Calculated properties

sphalerite-type cadmium selenide by DFT (PBE) → Hill-averaged Poisson ratio 0.348, v$_L$ (polycrystal) 3.485 km/s, isotropic aggregate V$_S$ 1.684 km/s, elastic-constant Debye temperature T$_D$ 180.9 K [expt.: CdSe (P63mc): Poisson's ratio 0.37, longitudinal speed of sound 3.86 km/s (300 K), transverse speed of sound 1.54 km/s (300 K), Debye temperature 181 K]
orthorhombic MoPtNi [#44] by DFT (LDA) (remark: without LO-TO splitting) → maximum zone-center phonon frequency (no LO-TO splitting) 236 1/cm